Simulation summary

At the r2SCAN+rVV10 level, Y/H co-substituted tetragonal ZrO₂ of space group P42/nmc, with Y on 6.25% of cation sites and H on 3.12% of anion sites (stress-free, one quasi-random Zr30Y2O62H2 cell) shows an average Bader charge per Y atom of 2.25 e, an average Bader charge per Zr atom of 2.69 e, an average Bader charge per O atom of -1.35 e and an average Bader charge per H atom of -0.63 e.
At the r2SCAN+rVV10 level, yttrium-doped antipolar orthorhombic Pbca HfO₂ with 6.25% of cation sites taken by Y, 1.56% of O sites vacant for charge compensation and dopants filling consecutive adjacent cation planes normal to the polar-phase c axis (stress-free, Hf30Y2O63 cell) shows an average Bader charge per Y atom of 2.22 e, an average Bader charge per Hf atom of 2.73 e and an average Bader charge per O atom of -1.37 e.
At the r2SCAN+rVV10 level, the antipolar Pbca phase of Hf₀.₅Zr₀.₅O₂ with Y substituted on 12.5% of the cation sites and 3.12% of the O sites vacant for charge compensation (clamped to the polar phase's (001) plane at +2% biaxial strain, in its own lowest orientation, one quasi-random Hf14Zr14Y4O62 cell) shows an average Bader charge per Y atom of 2.25 e, an average Bader charge per Hf atom of 2.72 e, an average Bader charge per Zr atom of 2.68 e and an average Bader charge per O atom of -1.36 e.